Calculated properties

Q: What does DFT (PBEsol) give for randomly distributed N interstitials in Co (space group P6$_3$/mmc) (12.0 per 100 lattice sites, begun with parallel moments)?
A: The typical nearest-neighbor distance d(N–N) is 2.67 Å, the typical nearest-neighbor distance from N to Co is 1.81 Å and the typical nearest-neighbor distance d(Co–Co) is 2.41 Å.